Computed values

With r2SCAN, we obtain for the nitrogen–tin complex (Nᵢ–Sn_Si) in diamond cubic silicon (minimum-energy configuration at every charge state) a lowest eigenvalue of the elastic dipole tensor in charge state +1, with the Fermi level at the VBM (positive for lattice expansion) of -2.7 eV, an intermediate principal double-force moment of the defect (elastic dipole, positive = expansive), charge +1, Fermi level at the top of the valence band of 13.2 eV and a largest principal value of the elastic dipole tensor in charge state +1 with the Fermi level at the VBM (positive for lattice expansion) of 21.0 eV.
With rev-vdW-DF2//r2SCAN+rVV10, we obtain for bis(acetylacetonato)dioxomolybdenum adsorbed on a full inhibitor layer of acetic acid (bound by AcOH + NH2* → C2H3O2* + NH3; 4.3 per nm²) on amorphous Si3N4 with 4.3 NH2 and 4.3 NH per nm² (1.16 nm² cell) (remark: not checked against measurements; one patch of a glass that a learned potential made; the slab has a lower form) an adsorption energy for molecular (undissociated) adsorption, negative if favourable of -0.87 eV.
Calculations on the reaction Si-Si + H2O → Si-OH + H-Si of one molecule with one Si-Si bond in Si₄₄O₆₆ model of amorphous SiOₓ with x = 1.5 (at one 2.31 Å bond picked as typical, with the attacked Si bonded to 1 O and 3 Si, and the leaving Si to 3 O and 1 Si at angles of 105°, 111° and 116° to the bond, in the product) with r2SCAN+rVV10 (remark: the glass is a bond-switching model) yield a Si–Si distance between the attacked center and the leaving atom of 3.05 Å, a r(Si_attacked–O_molecule) of 1.69 Å, a r(O_mol···H_transferred) of 2.26 Å and a Si···H distance (leaving atom to transferred atom) of 1.48 Å.
Calculations on cyclo[C(CHCH₂)CCHCHCH]_ad + O_ad → cyclo[C(CHCH₂)CCCHCH]_ad + OH_ad on the (101̄5) surface of Ru with rev-vdW-DF2 (remark: the barrier may be too low, as DFT didn't follow the whole path) yield a carbon-hydrogen distance in the activated complex (bond being broken) of 1.51 Å, a dTS(H-O), forming bond of 1.15 Å, an imaginary frequency of the transition state (magnitude, rigid slab) of 932 cm^-1, a total net Bader charge of the adsorbed species in the TS geometry of -1.62 e and a ZPE correction to the forward barrier of -0.15 eV.
With r2SCAN-D4/SMD//B3LYP-D4, we obtain for the conversion of HCl and GaCl₂(AsH₂)(H₂O) to AsH₃ and GaCl₃(H₂O) in an aqueous medium (undissociated species, c = 1 mol/L, pure H2O as implicit solvent only) (remark: checked against only a few measurements) a G(products) − G(reactants) at 25 °C of -55.1 kJ/mol.
With r2SCAN+rVV10, we obtain for a RuAl(001)/BaTiO₃(001)/RuAl(001) capacitor (P4mm film, Ru-terminated electrodes) under short-circuit boundary conditions (16 cation planes thick, ending in TiO2 below and BaO above, CsCl-type RuAl strained to fit the film, abrupt single-domain model, polarized toward the top interface, at the interface that the polarization points away from) (remark: not checked against measurements; the electrode is strained by up to 5.9%) a surface density of contacts between the film's O and the electrode's Ru of 12.7 per nm², a shortest contact distance between film O and electrode Ru atoms of 2.05 Å, an avg. contact length, film O to electrode Ru of 2.05 Å, a surface density of contacts between the film's Ti and the electrode's Ru of 25.4 per nm², a shortest contact distance between film Ti and electrode Ru atoms of 2.89 Å and an avg. contact length, film Ti to electrode Ru of 2.89 Å.
With r2SCAN + Landauer transport, we obtain for B at the Σ5 (310)[001] symmetric tilt grain boundary in bcc Mo (interstitial, 1.27 solute atoms per nm²) (remark: this method missed its lab check on pure metals' clean boundaries) a change in specific resistance relative to the clean grain boundary of 0.034 fΩ m², a specific resistance of 0.701 fΩ m², a mean probability of electron backscattering at the interface of 46.2 % and a ballistic Landauer conductance per unit area of 0.6596 ×10¹⁵ S/m².
Calculations on HfI4 adsorbed on a full inhibitor layer of trimethoxy(propyl)silane (bound by Si(nPr)(OMe)3 + H* → SiC5H13O2* + CH4O; 2.8 per nm²) on amorphous SiO2 with 4.1 OH per nm² (1.45 nm² cell) with r2SCAN+rVV10 (remark: one patch of a glass that a learned potential made; the slab has a lower form) yield a shortest I–H distance between the molecule and an inhibitor (I in the molecule, H in the inhibitor) of 3.15 Å, a Δz of the precursor's Hf from the undisturbed layer's top heavy atom, positive above it of 2.7 Å and an adsorbate net charge from Bader analysis of 0.05 e.
With RPA@PBEsol//r2SCAN+rVV10, we obtain for OH adsorbed on the clean Ir(111) surface (adsorbed without dissociation, 0.98/nm²) an electronic adsorption energy ΔE_ads, exothermic negative of -2.28 eV.
Calculations on Ag-site Pb at the (111) ISF in silver in Fm3̄m with r2SCAN (VASP) yield a defect relaxation volume away from the fault, in the bulk-like region of 10.5 Å³.
With r2SCAN+rVV10, we obtain for the reaction Sn* + 4 F* + 3 Sn(acac)2(g) → Sn vacancy + SnF(acac)3(g) + 3 SnF(acac)(g) at a top Sn atom (originally bonded to 6 F) on SnF₄ (001) surface (simulation cell with a 1.65 nm² cross-section parallel to the surface) (remark: this method missed its lab check on which materials etch) an overall reaction energy per removed atom of 3.52 eV.
With transition-state theory on HSE06-D3(BJ)//r2SCAN+rVV10 (no better than guessing on published processes), we obtain for the initial uptake of RuO4 with no inhibitor on amorphous MoO3 with 4.1 OH per nm² (a model of molybdenum's native oxide) versus amorphous SiO2 with 4.1 OH per nm² (precursor at 10 Pa) (remark: r2SCAN+rVV10 missed its lab check on sticking probabilities; first steps on ideal surfaces, not a film's selectivity; one patch of a glass that a learned potential made; the limits are for a further step that takes 1 s or no time; the slab has a lower form; this approach missed its lab check on selectivity; uptake on oxidised Mo is rough) a lower limit of log10 of the uptake rate on oxidised Mo over that on SiO₂ at 150 °C of -10.1, a lower limit of log10 of the uptake rate on oxidised Mo over that on SiO₂ at 250 °C of -10.4, a lower limit of log10 of the uptake rate on oxidised Mo over that on SiO₂ at 350 °C of -10.5, an upper end of the estimated range of log10 of the oxidized Mo to SiO₂ uptake rate ratio at 150 °C of 13.3, an upper end of the estimated range of log10 of the oxidized Mo to SiO₂ uptake rate ratio at 250 °C of 13.4 and an upper end of the estimated range of log10 of the oxidized Mo to SiO₂ uptake rate ratio at 350 °C of 13.4.